Simulation summary

| formula | symmetry | case | functional | lowest q = 0 optical phonon frequency ν_opt (minus sign if imaginary) [1/cm] |
|---|---|---|---|---|
| alpha-SnO | P4/nmm | +1.5% biaxial (001) strain at constant perpendicular cell length | LDA | 109.9 |
| tetragonal Cs2FBr | P4/mbm | - | SevenNet-0 (machine-learned potential) | 24.49 |